First-principles data

* InGaAlSbP4 (Pm): optPBE-vdW (remark: doubtful: the cell and its end members may not have kept one structure) excess enthalpy over a mechanical mixture of Amm2 InGaAl2P4 and Amm2 InGaSb2P4 64.13 meV per atom